{"formula": "BaAl2S4", "sg": "Cccm", "xc": "DFT (r2SCAN)", "lattice thermal conductivity in its best direction at 300 K by the Boltzmann equation in r2SCAN [W/(m K)]": 9.87, "free path beyond which half of the heat is carried at 300 K by the Boltzmann equation in r2SCAN [nm]": 20.4, "mean lattice thermal conductivity with one isotope of each element at 300 K by the Boltzmann equation in r2SCAN [W/(m K)]": 4.95, "share of the heat-carrying phonons' scattering that is by four-phonon collisions at 300 K by the Boltzmann equation in r2SCAN [%]": 8}
{"formula": "Cu4TiS4", "sg": "I-42m, No. 121", "xc": "DFT (r2SCAN)", "lattice thermal conductivity in its best direction at 300 K by the Boltzmann equation in r2SCAN [W/(m K)]": 3.99, "free path beyond which half of the heat is carried at 300 K by the Boltzmann equation in r2SCAN [nm]": 70.5, "mean lattice thermal conductivity with one isotope of each element at 300 K by the Boltzmann equation in r2SCAN [W/(m K)]": 3.69, "share of the heat-carrying phonons' scattering that is by four-phonon collisions at 300 K by the Boltzmann equation in r2SCAN [%]": 13}
{"formula": "hexagonal BaBr2", "case": "temperature: 300", "xc": "r²SCAN+rVV10", "lattice thermal conductivity in its best direction at 300 K by the Boltzmann equation in r2SCAN [W/(m K)]": 0.71, "mean lattice thermal conductivity with one isotope of each element at 300 K by the Boltzmann equation in r2SCAN [W/(m K)]": 0.60, "share of the heat-carrying phonons' scattering that is by four-phonon collisions at 300 K by the Boltzmann equation in r2SCAN [%]": 17, "free path beyond which half of the heat is carried at 300 K by the Boltzmann equation in r2SCAN [nm]": 4.6}
{"formula": "NaCdVO4", "sg": "Cmcm, No. 63", "case": "temperature: 300", "xc": "DFT (r2SCAN)", "lattice thermal conductivity in its best direction at 300 K by the Boltzmann equation in r2SCAN [W/(m K)]": 2.79, "mean lattice thermal conductivity with one isotope of each element at 300 K by the Boltzmann equation in r2SCAN [W/(m K)]": 2.41, "share of the heat-carrying phonons' scattering that is by four-phonon collisions at 300 K by the Boltzmann equation in r2SCAN [%]": 22, "free path beyond which half of the heat is carried at 300 K by the Boltzmann equation in r2SCAN [nm]": 7.9, "lattice thermal conductivity along a at 300 K by the Boltzmann equation in r2SCAN [W/(m K)]": 2.39, "lattice thermal conductivity along b at 300 K by the Boltzmann equation in r2SCAN [W/(m K)]": 2.05}
{"formula": "hexagonal BaAl2Si2O8", "sg": "P-3c1, No. 165", "case": "temperature: 300", "xc": "DFT (r2SCAN)", "lattice thermal conductivity in its best direction at 300 K by the Boltzmann equation in r2SCAN [W/(m K)]": 5.06, "mean lattice thermal conductivity with one isotope of each element at 300 K by the Boltzmann equation in r2SCAN [W/(m K)]": 4.01, "share of the heat-carrying phonons' scattering that is by four-phonon collisions at 300 K by the Boltzmann equation in r2SCAN [%]": 15, "free path beyond which half of the heat is carried at 300 K by the Boltzmann equation in r2SCAN [nm]": 5.6}
{"formula": "BeScON", "sg": "P3m1", "case": "temperature: 300", "xc": "DFT (r2SCAN)", "lattice thermal conductivity in its best direction at 300 K by the Boltzmann equation in r2SCAN [W/(m K)]": 8.58, "mean lattice thermal conductivity with one isotope of each element at 300 K by the Boltzmann equation in r2SCAN [W/(m K)]": 6.34, "share of the heat-carrying phonons' scattering that is by four-phonon collisions at 300 K by the Boltzmann equation in r2SCAN [%]": 16, "free path beyond which half of the heat is carried at 300 K by the Boltzmann equation in r2SCAN [nm]": 19.4}
{"formula": "K4MgZnO4", "sg": "Pban, No. 50", "case": "temperature: 300", "xc": "DFT (r2SCAN)", "lattice thermal conductivity in its best direction at 300 K by the Boltzmann equation in r2SCAN [W/(m K)]": 2.39, "mean lattice thermal conductivity with one isotope of each element at 300 K by the Boltzmann equation in r2SCAN [W/(m K)]": 1.65, "share of the heat-carrying phonons' scattering that is by four-phonon collisions at 300 K by the Boltzmann equation in r2SCAN [%]": 18, "free path beyond which half of the heat is carried at 300 K by the Boltzmann equation in r2SCAN [nm]": 2.7}
{"formula": "Cs3SbTe3", "sg": "R3m, No. 160", "case": "temperature: 300", "xc": "r²SCAN+rVV10", "lattice thermal conductivity in its best direction at 300 K by the Boltzmann equation in r2SCAN [W/(m K)]": 0.60, "lattice thermal conductivity in its worst direction at 300 K by the Boltzmann equation in r2SCAN [W/(m K)]": 0.29, "ratio of the best direction's lattice thermal conductivity to the worst's at 300 K by the Boltzmann equation in r2SCAN": 2.06, "mean lattice thermal conductivity with one isotope of each element at 300 K by the Boltzmann equation in r2SCAN [W/(m K)]": 0.40, "mean width of the phonons, as a share of their frequency, at 300 K by the Boltzmann equation in r2SCAN [%]": 4.1, "free path beyond which half of the heat is carried at 300 K by the Boltzmann equation in r2SCAN [nm]": 6.1}